First-principles data

[HSE06 hybrid DFT] SrSi₂S₅ in I-42d: theoretical band gap = 3.78 eV
[r2SCAN meta-GGA] Sc₄GeSe₃ in Pnnm: theoretical band gap = 0.00 eV
[HSE06 hybrid DFT] Ca₃AlAs₃ in Pnma: theoretical band gap = 1.32 eV
[r2SCAN meta-GGA] Sc₅Zr₂Ta₃Os₁₀ in I4/mmm: theoretical band gap = 0.00 eV